First-principles data

With PBEsol, we obtain for Ge2STe (space group Pm) a median of the optical transition energies of 2.307 eV.
Calculations on orthorhombic Ir2 Mg1 Sn2 (space group #59) with PBEsol yield a ΔH_f of -0.3 eV per atom.
With SevenNet-l3i5 (machine-learned potential), we obtain for orthorhombic Ba1 Ca1 Cu1 Li1 O4 (space group #47) (1 + 1 superlattice) a bulk modulus B_0 of 81 GPa.
With HSE06, we obtain for tetragonal Ge (space group #96) a calculated electronic band gap of 1.0 eV.
With PBEsol, we obtain for monoclinic ordered Pd2Al1.5Ga1.5 (space group #13) (2 + 2 superlattice) a volume per atom of 16 Å³ per atom.
Calculations on tetragonal Hf2 Sn1 (space group #140) with PET-MAD-S 1.6 (machine-learned potential) yield a ΔH_f of -0.3 eV per atom.
With PBEsol, we obtain for tetragonal N1 Y3 Zn1 (space group #123) an electronic density of states near the Fermi level (within about 0.4 eV) of 0.877 states/eV per atom.
Calculations on rhombohedral Mg1 Zr2 (space group #166) with r2SCAN yield an electronic density of states near the Fermi level (within about 0.4 eV) of 0.738 states/eV per atom.
Calculations on CaLaTeSe (space group P4/mmm) (1 + 1 superlattice) with PET-OMAD-S (machine-learned potential) yield a ΔH_f of -1.7 eV per atom.
Calculations on tetragonal S2 Se2 Sn1 Zr1 (space group #81) (2 + 2 superlattice) with PBEsol yield a conduction-band effective mass of 0.67 m_e.
With optB88-vdW, we obtain for hexagonal Ge1 Hf1 Ru1 (space group #187) a ΔH_f of -0.5 eV per atom.
Calculations on CoPdMn2 (space group R-3m) with r2SCAN yield a net spin moment of 2.5 μB per atom.
With r2SCAN, we obtain for cubic Ni3 Sb1 (space group #221) an electronic density of states near the Fermi level (within about 0.4 eV) of 0.757 states/eV per atom.
With PET-MAD-S 1.6 (machine-learned potential), we obtain for HfZrTiRuN4 (space group Pm) (2 + 2 superlattice) a ΔH_f of -1.4 eV per atom.
Calculations on Ba2Mg2BiSbH2 (space group P21/m) (2 + 2 superlattice) with HSE06 yield a calculated electronic band gap of 1.3 eV.
Calculations on hexagonal In1 K1 O2 (space group #194) with mBJ (remark: doubtful) yield a m_h* (harmonic average over directions) of 2.250 m_e.